## Ca5NbO6 (C2/m)
PBEsol results
volume: 12.7 Å³ per atom

## GaIn2Ag3Pd3Pt3 (Cmm2)
PBEsol results
volume: 15.9 Å³ per atom